O vacancy with added H and F near the interface of SiO2 on Si0.75Ge0.25(001) strained to Si, at a depth of 0.3 Å in the Si0.75Ge0.25 from interface 1 | HSE06 (remark: one site in one model; one charge is only metastable; this method missed its lab check) | energy of the +2/0 transition level relative to the valence-band edge of Si0.75Ge0.25 -0.68 eV | energy of the +1/0 transition level relative to the valence-band edge of Si0.75Ge0.25 -1.87 eV